First-principles data

[HSE06 hybrid DFT] Ti3NbMn4 (Pmmm) (remark: doubtful: it includes the strain energy of another functional's geometry): energy relative to the ordered Fmmm structure = 3.216 meV per atom